{"compound": "a-In-Ga-O (cation ratio In:Ga = 1:1)", "system": "Ga atom (bonded to 4 O at 1.85 to 1.89 Å), defect-free, melt-quenched sample 7", "method": "r2SCAN meta-GGA", "remark": "such values missed their lab check; a learned potential made the glass", "⁷¹Ga quadrupole coupling C_Q (eQV_zz/h) [MHz]": -10.4, "quadrupolar asymmetry": 0.85}
{"compound": "hexagonal La2O3", "space_group": "#164", "system": "O self-interstitial, spin-polarized, total moment 1 μB at charge state -1 and 0 μB at charge state -2", "method": "DD-r2SCAN", "remark": "one charge is never the lowest (negative U); the carrier changes its orbital on the way; the host also self-traps holes; from an extrapolated curve; such barriers missed their lab check, and real ones can be far lower", "classical barrier to hole trapping by the defect in charge state -2, from configuration-coordinate curves [eV]": 0.16}
{"compound": "O-vacancy center near the dielectric/semiconductor interface of HfO2/SiO2/s-Si0.75Ge0.25(001) (strained to Si)", "system": "2.6 Å into the amorphous SiO2 from interface 1, the upper (001) face of Si0.75Ge0.25 against SiO2, total charge 0, reaction: among the atoms of Si-Si + HF, a step that breaks F-H and forms Hf-O, O-Hf, Si-H and Si-F", "method": "r2SCAN meta-GGA", "remark": "one path at one site in one model; a more direct path may be much lower; not checked against measurements", "reverse barrier [eV]": 4.46}
{"compound": "H-terminated Ge(111) (one H per surface Ge atom)", "system": "etch step (*Ge)GeF3 + HCl(g) → *GeH + GeClF3(g) (HCl breaking the last Ge-Ge back bond; once the site has reacted with 2 HF), computational cell spanning 1.25 nm² in the surface plane", "method": "r2SCAN+rVV10", "remark": "not checked against measurements", "E_ads of the reactant (negative if bound) [eV]": -0.32}
{"compound": "amorphous HfAl2O5 network", "system": "one H2 molecule, at one cell's bottleneck, in a ring of 3 Al, 2 Hf and 5 O atoms, centred 1.59 Å from the nearest atom of the undisturbed glass, closest contact H to O 1.93 Å", "method": "transition-state theory on r2SCAN+rVV10", "remark": "not checked against measurements; a learned potential made the glass; bonds of the glass change; for the intact gas, which may also react with the glass; uncertain by an order of magnitude or more; a real film may be far more permeable", "log10 of that cell's dilute-gas permeability in mol/(m s Pa) at 25 °C": -48.1, "log10 of that cell's dilute-gas permeability in mol/(m s Pa) at 200 °C": -35.4, "log10 of that cell's dilute-gas permeability in mol/(m s Pa) at 400 °C": -28.9}
{"compound": "SiO2/4H-SiC structure with polar interfaces", "system": "interstitial C (charge -2; 6.6 Å into the 4H-SiC from the interface at the Si face (0001) of 4H-SiC; nearest its centre are C at 0.0 Å, C at 1.5 Å and Si at 1.8 Å) in a stack", "method": "PBEsol on HSE06 geometries", "remark": "atoms' shifts narrowly missed their lab check; one small model of the interface", "defect-induced C 1s core-level binding-energy shift without final-state effects, for an individual atom 1.5 Å from the defect centre [eV]": -2.16, "initial-state ΔBE(Si 2p) due to the defect (single atom, lower ΔBE of 2 site types 1.8 Å from defect center) [eV]": -1.04, "defect-induced Si 2p XPS binding energy shift in the initial-state approximation, averaged over the 2 atoms forming the higher-valued of 2 sets located 1.8 Å from the center of the defect [eV]": -0.94, "defect-induced C 1s core-level binding-energy shift without final-state effects, for an individual atom 2.7 Å from the defect centre [eV]": -0.73, "defect-induced C 1s core-level binding energy shift (initial-state approximation, mean of 2 atoms at 2.8 Å from the defect centre) [eV]": -0.99, "defect-induced Si 2p core-level binding-energy shift without final-state effects, for an individual atom 2.9 Å from the defect centre [eV]": -1.74}
{"compound": "a-In-Zn-O (cation ratio In:Zn = 1:3)", "system": "O atom (neighbours Zn at 1.91 Å (which has 4 O), Zn at 1.93 Å (4 O), Zn at 1.93 Å (4 O), Zn at 2.46 Å (5 O); 3.02 Å from the defect) at interstitial H (charge -1; as H on metal; nearest metals Zn at 1.6 Å, Zn at 1.7 Å, Zn at 2.8 Å, Zn at 3.1 Å and Zn at 3.2 Å)", "method": "LAK on r2SCAN geometries", "remark": "such values missed their lab check; a learned potential made the glass; usually not the lowest form at this charge; includes a lasting rearrangement of the glass", "¹⁷O C_Q [MHz]": 1.87, "quadrupolar asymmetry": 0.83}
{"compound": "a-In-Zn-O (cation ratio In:Zn = 2:1)", "system": "In atom (bonded to 5 O at 2.08 to 2.29 Å), defect-free, melt-quenched sample 7", "method": "r2SCAN meta-GGA", "remark": "such values missed their lab check, which had only other elements; a learned potential made the glass", "QCC C_Q for In-115 [MHz]": -137, "quadrupolar asymmetry": 0.59}
{"compound": "dissociation of adsorbed AlH(CH3)2 into adsorbed AlH(CH3) and CH3 on the Al/Rh-terminated RhAl(110) surface bearing 11.9 F atoms per nm²", "system": "1.01 nm² of surface per periodic cell", "method": "rev-vdW-DF2", "remark": "this method missed its lab check on clean surfaces' barriers; the layer has a lower arrangement that the search missed; the surface itself rearranges; may include a further rebuilding of the surface", "ETS relative to the gas-phase reactant [eV]": -2.88}
{"compound": "α-cristobalite SiO2(101) slab with 4.9 single Si–OH groups per square nanometer of surface", "system": "reaction O-GeMe3* + H → O-GeMe2* + CH4 (ligand's removal by a hydrogen atom; following O-H* + GeMe4 → O-GeMe3* + CH4; the grafted Ge is bonded to one O of the surface), calculated in a cell of 1.63 square nanometers", "method": "r2SCAN+rVV10", "ZPE correction to the activation energy relative to the adsorbed state [eV]": 0.05, "zero-point energy correction to the transition-state energy relative to the separated reactants [eV]": 0.09, "ΔZPE of adsorption prior to reaction [eV]": 0.04, "reaction zero-point energy change ΔZPE (infinitely separated reactants to infinitely separated products) [eV]": 0.20}
{"compound": "amorphous 4:2:3 indium-gallium-zinc oxide", "system": "Ga atom (bonded to 4 O; 3.20 Å from the defect) at an O vacancy holding one H (charge -1; as H on metal; the missing O was bonded to 2 In and 1 Ga; nearest metals In at 1.8 Å, In at 1.8 Å, Ga at 2.1 Å, In at 3.1 Å and Ga at 3.2 Å)", "method": "r2SCAN meta-GGA", "remark": "such values missed their lab check; a learned potential made the glass; it may ionize in a larger cell; metals trap two of the electrons, and in HSE06 such forms are almost never as stable as charge +1", "⁷¹Ga quadrupole coupling C_Q (eQV_zz/h) [MHz]": 16.3, "quadrupolar asymmetry": 0.59}
{"compound": "monoclinic ZrO2", "space_group": "P21/c", "system": "S on O's site, charge +1, spin 1/2, on the O site with 3 Zr at a mean 2.09 Å, about C1 symmetry, nucleus: Zr with 6 O at 2.06 to 2.27 Å and 1 S at 2.45 Å, 2.45 Å from the atom with the most spin", "method": "r2SCAN on HSE06 geometries", "remark": "this charge is never the stable one", "Voronoi atomic spin population ρ [electrons]": 0.013}
{"compound": "NH2/H-terminated GaN(10-10) (one NH2 per surface Ga, one H per surface N)", "system": "reaction NH2* + HCOOH → O2CH* + NH3 (surface group's replacement), calculated in a cell of 0.99 square nanometers", "method": "r2SCAN+rVV10", "remark": "the saddle covers only a later part of the step", "TS bond length of the new H-N bond [Å]": 1.01, "TS bond length of the new Ga-O bond [Å]": 2.37, "TS bond length of the scissile O-H bond [Å]": 2.22, "TS bond length of the scissile Ga-N bond [Å]": 2.16}
{"compound": "near-interface N vacancy in SiO2/GaN(1-100)", "system": "depth 4.4 Å in GaN from interface 1, 4 Ga nearest neighbours", "method": "HSE06 hybrid DFT", "remark": "one site in one model; a metastable level; this method missed its lab check", "vertical trap level above EV of GaN, charge state +2 → +1 [eV]": 1.33, "relaxation energy after the vertical transition from charge +2 to +1 [eV]": 0.95, "vertical trap level above EV of GaN, charge state +1 → +2 [eV]": -0.38, "relaxation energy after the vertical transition from charge +1 to +2 [eV]": 0.76, "mass-weighted atomic displacement on charge capture or emission, ΔQ (+2/+1) [amu^½ Å]": 3.9}
{"compound": "the reaction SiH3N(C(CH3)(NCH3))(CH3)* → SiH2N(C(CH3)(NCH3))(CH3)* + H* on Sc/Si-terminated ScSi(010) (axes c < a < b)", "method": "harmonic transition-state theory on RPBE//rev-vdW-DF2", "remark": "it probably has a faster way to split", "log10 of the rate constant of the forward reaction in s⁻¹ at 200 °C": 10.6, "log10 of the rate constant of the forward reaction in s⁻¹ at 300 °C": 11.1, "log10 of the rate constant of the forward reaction in s⁻¹ at 400 °C": 11.5, "300 °C reverse rate constant per site at unit coverages, log10(k/s⁻¹)": 7.5, "log10 of the reaction probability per gas-surface collision at 300 °C": -1.4}
{"compound": "Cl/Si(100)-(2×1) (1 ML, one Cl per dimer atom)", "system": "B atom (in BH3; bonded to 3 H, and to 2 Si of the surface) of reacted BH3 (inserted into a surface Si-Si bond), θ = 0.85 nm⁻²", "method": "HSE06 ΔSCF on r2SCAN+rVV10 geometries", "remark": "not checked against measurements; other products may be lower", "EB(B 1s) − EB(B 1s of B bonded to 3 H in gas-phase BH3) [eV]": -4.04}
{"compound": "Co(tmeda)Cl adsorbed on Co(0001)", "system": "tmeda: tetramethylethylenediamine", "method": "rev-vdW-DF2", "remark": "this method missed its lab check; a pose with a barely broken bond is lower; some starts fell apart, so it may be short-lived", "E_f [Co(s)/CH4(g)/NH3(g)/HCl(g)/H2(g) references] [eV]": 3.48}
{"compound": "surface reaction SiH2(CH3)2_ads → SiH2CH3_ads + CH3_ads over Ni(111)", "method": "RPBE//rev-vdW-DF2", "remark": "the path may rise further; it probably has a faster way to split; only an estimate, as no saddle converged; further bonds break past the saddle; the reactant is unbound in this method, so this means little", "forward barrier Ea,fwd, referenced to the adsorbed reactant [eV]": 0.16}
{"compound": "zinc-blende CdTe", "space_group": "F-43m", "system": "Re on Cd's site, net spin 1 μB at charge +2 and 0 μB at charge +1", "method": "DD-r2SCAN + one-dimensional multiphonon theory with HSE06 coupling", "remark": "other routes probably dominate; such values missed their lab check badly, and real capture can be far faster", "hole trapping cross-section at 300 K, direct multiphonon mechanism, trap charge +1 before capture [cm²]": 5e-23}
{"compound": "zinc-blende InP", "space_group": "F-43m", "system": "Be on In's site next to a vacancy of P, in its lowest form at each charge", "method": "HSE06 hybrid DFT", "relaxation volume in charge state +2 with the Fermi level at the valence band maximum [Å³]": 4.0, "relaxation volume of the defect with charge +2, electron chemical potential at the CBM [Å³]": 32.4, "change in formation energy per unit tensile biaxial strain in the (001) plane for charge state +2 with the Fermi level at the valence band maximum [meV/%]": -16, "strain derivative of the defect formation energy for uniaxial stress along [110] (tensile strain positive), charge state +2, EF at the VBM, minimum over defect orientations [meV/%]": -22, "strain coefficient of the formation energy (tension positive) for uniaxial loading along [110] with free lateral relaxation, most positive over orientations, charge +2, Fermi level at EV [meV/%]": 6}
{"compound": "InP (F-43m) with Ca replacing 1.56% of the In atoms (3.1×10²⁰ cm⁻³)", "system": "ordered neutral dopants, r2SCAN+rVV10 lattice parameters of the pristine host, spin-orbit coupling neglected", "method": "r2SCAN meta-GGA", "remark": "the same calculation in HSE06 missed its lab check", "blue shift of the absorption edge [eV]": 0.221, "m*_opt (holes) [m_0]": 0.578, "unscreened plasma frequency [eV]": 0.855}
{"compound": "cubic diamond (C)", "system": "pair made of a H interstitial defect and Ge on a lattice site, total spin moment of 1 μB in the 0 charge state and 0 μB in the -1 charge state, with a metastable structure in the 0 charge state", "method": "r2SCAN meta-GGA", "remark": "the pair isn't bound at some charges; this method missed its lab check", "transition level ε(0/−1) measured from the VBM [eV]": 3.33, "transition level ε(0/−1) measured down from the CBM [eV]": 1.03}
{"compound": "Sn-doped Σ5 (001) twist grain boundary in fcc Ir", "system": "one impurity atom per 0.74 nm²", "method": "r2SCAN meta-GGA", "remark": "not checked against measurements", "solute segregation energy at the as-cleaved fracture surface, no redistribution to more stable sites, relative to a substitutional site in bulk Ir (negative means attraction to the surface) [eV]": -2.47}
{"compound": "fluorine substituting for oxygen in amorphous gallium zinc oxide with Ga:Zn = 2:1", "method": "r2SCAN meta-GGA", "remark": "a learned potential made the glass; not checked against measurements", "standard deviation σ of the site-resolved reaction energies for filling oxygen vacancies of charge 0 from ½F2 to give defects of charge +1 with the Fermi level at the bottom of the conduction band [eV]": 0.42, "standard deviation σ of the site-resolved reaction energies for filling oxygen vacancies of charge +2 from ½F2 to give defects of charge +1 with the Fermi level at the bottom of the conduction band [eV]": 0.47}